Task: estimate the DFT (LDA) result for YS (Fm-3m) (on the lattice of LaS).
Answer: density of electronic states g(E) within roughly 0.2 eV on either side of the Fermi level 0.564 states/eV per atom and mean carrier speed at the Fermi energy 7.293 10⁵ m/s

Q: What does DD-RSH-CAM give for Mg2HgZnS4 (Cm) (-3% biaxial strain in the (010) plane)?
A: The strong-absorption edge at α = 10 × 10⁴ cm⁻¹ is 3.763 eV, the reflectance R at λ = 589 nm is 14.94 %, the real part of the complex refractive index at 589 nm is 2.260, the k at 589 nm is 0.000, the real part of the complex refractive index at 193 nm is 2.542 and the k at 193 nm is 0.558.

Q: What does hybrid DFT (HSE06) give for AgPbSeF (P4/nmm) (+2% biaxial strain in the (001) plane)?
A: The computed VBM–CBM gap is 1.9 eV.

Task: estimate the DFT (LDA) result for C$_{16}$H$_4$Br$_4$N$_4$ (P-1, triclinic) (under biaxial strain of +3.6% in the (100) plane).
Answer: directionally averaged hole effective mass (harmonic mean) 2.600 m_e